Formula & Symmetry & Method & Bulk modulus [GPa] \\
\hline
IrO2 & P42/mnm & r2SCAN meta-GGA & 299 \\
monoclinic Zn3BeSeTe3 & Cm & HSE06 hybrid DFT & 53 \\